Computed values

| formula | symmetry | system | method | remark | result |
|---|---|---|---|---|---|
| trigonal Hf2ZrC2N | P-3m1 | point defect N_C^{0}, 24 atoms/cell | r²SCAN+SOC | - | density of states within about 0.4 eV of the Fermi level 0.180 states/eV per atom |
| monoclinic LaYNi2Ge4 | C2 | - | HSE12s | - | density of states within about 0.4 eV of the Fermi level 0.330 states/eV per atom |
| hexagonal Sc4GeC2Bi | P-6m2 | point defect B_C, 1 of 8 replaced | LDA | doubtful: the cells may differ in a second way, such as a distortion that only some of them made, so their differences needn't come from the stated change | density of states within about 0.4 eV of the Fermi level 0.375 states/eV per atom |
| Ti8Ge4AlSnPb2 | C2/m | - | AM05 | - | density of states within about 0.4 eV of the Fermi level 0.638 states/eV per atom |
| monoclinic HfSi2 | C2/c | point defect In_Si (next to 4 Hf and 4 Si), 1 of 20 replaced | r²SCAN+rVV10 | - | density of states within about 0.4 eV of the Fermi level 0.207 states/eV per atom |
| Nb4Mo3Ru7 | P2/m | W substituting for Mo (8-fold site), 1 in 6 | r²SCAN+SOC | - | density of states within about 0.4 eV of the Fermi level 0.614 states/eV per atom |
| cubic Pd6Ag2B | Fm-3m | point defect v_B^{0}, 36 atoms/cell | HSE06 | doubtful | density of states within about 0.4 eV of the Fermi level 0.386 states/eV per atom |
| Sc4GeTe3 | Cmmm | Sb substituting for Ge, 1 in 4 | LDA | - | density of states within about 0.4 eV of the Fermi level 0.554 states/eV per atom |
| tetragonal Mg2Rh2Zn | P4/mbm | point defect Mg_Zn^{0}, 40 atoms/cell | LDA | - | density of states within about 0.4 eV of the Fermi level 0.538 states/eV per atom |
| trigonal Zr2Si | P31m | point defect Al_Si (site 1 of 2), 1 of 9 replaced | r²SCAN+SOC | - | density of states within about 0.4 eV of the Fermi level 0.806 states/eV per atom |
| monoclinic Y2CuTe | P21/m | point defect Cd_Cu, 1 of 8 replaced | r²SCAN | - | density of states within about 0.4 eV of the Fermi level 0.663 states/eV per atom |
| Ta2NbIn2S6 | C2 | neutral S interstitial, 33-atom cell | optB88-vdW | - | density of states within about 0.4 eV of the Fermi level 0.285 states/eV per atom |
| orthorhombic IrIn3 | Pnma | - | SG4 | - | density of states within about 0.4 eV of the Fermi level 0.389 states/eV per atom |
| rhombohedral Ti3VTe8 | R-3m | point defect Te_Ti^{0}, 24 atoms/cell | r²SCAN+D3(BJ) | - | density of states within about 0.4 eV of the Fermi level 0.469 states/eV per atom; spin polarisation near the Fermi level 33.91 %; net spin moment of the cell 3.418 μB; largest spin moment on one atom 1.895 μB |
| cubic Lu3TlC | Pm-3m | point defect La_Lu, 1 of 24 replaced | r²SCAN+SOC | - | density of states within about 0.4 eV of the Fermi level 0.181 states/eV per atom |
| TiNb7 | I4/mmm | Sn substituting for Nb (site 2 of 3), 1 in 28 | optPBE-vdW | - | density of states within about 0.4 eV of the Fermi level 1.376 states/eV per atom |
| ZrTi7N8 | Cmmm | - | HISS | - | density of states within about 0.4 eV of the Fermi level 0.323 states/eV per atom |
| monoclinic Hf3Co2Ni4Si6 | C2/m | point defect Si_Co^{0}, 45 atoms/cell | r²SCAN+rVV10 | - | density of states within about 0.4 eV of the Fermi level 0.385 states/eV per atom; spin polarisation near the Fermi level -11.76 %; net spin moment of the cell 7.389 μB; largest spin moment on one atom 1.027 μB |
| triclinic Ta7Nb7V7C12P2 | P1 | two solute atoms near each other | HSE12s+SOC | - | density of states within about 0.4 eV of the Fermi level 0.335 states/eV per atom |
| tetragonal Pt9Zn2Sn | P4/mmm | - | LDA | - | density of states within about 0.4 eV of the Fermi level 0.713 states/eV per atom |
| tetragonal Ca2MgGa3Al4 | P-4m2 | point defect Mg_Ca^{0}, 30 atoms/cell | MS0 | - | density of states within about 0.4 eV of the Fermi level 0.279 states/eV per atom |
| monoclinic TaW3S5Se3 | Cm | - | MS-PBEl | - | density of states within about 0.4 eV of the Fermi level 0.266 states/eV per atom |
| cubic Pt7Al | Fm-3m | - | rSCAN | - | density of states within about 0.4 eV of the Fermi level 0.946 states/eV per atom |
| tetragonal U3Si2C2 | I4/mmm | - | GGA-PBEsol | - | density of states within about 0.4 eV of the Fermi level 1.515 states/eV per atom; spin polarisation near the Fermi level 43.44 %; largest spin moment on one atom 1.241 μB |